Simulation summary

Formula	Symmetry	Case	Method	Remark	Enthalpy relative to the Cmmm phase [meV per atom]
NbW intermetallic	Pm-3m	at 12 GPa	PET-MAD-S 1.6 (machine-learned potential)	-	35.00
V2S5	Pmmn	at 1.5 GPa	r2SCAN	doubtful: it includes the strain energy of another functional's geometry	-78.92
Ta2S5	Pbam	at 3 GPa	r2SCAN	-	-108.3
indium niobium oxide InNbO4	I-4m2	at 15 GPa	PBE	doubtful: it includes the strain energy of another functional's geometry	143.7